According to r²SCAN shifted to the HSE06 gap, InVO4 (space group Pnc2) has a long-wavelength refractive index of 2.30, a high-frequency dielectric constant ε_∞ of 5.27, a refractive index at 589 nm of 2.40, a long-wavelength refractive-index anisotropy of 0.203, a double refraction for 589 nm light of 0.233 and a reciprocal dispersive power of 16.
According to r²SCAN + SOC, SrCa2(PO4)2 (space group R-3m, no. 166) has a spin splitting of the valence band of 0.00 meV, a valence-band spin-splitting coefficient α of 0.00 eV Å, a conduction-band spin splitting of 0.00 meV and a spin-splitting parameter α of the conduction band of 0.00 eV Å.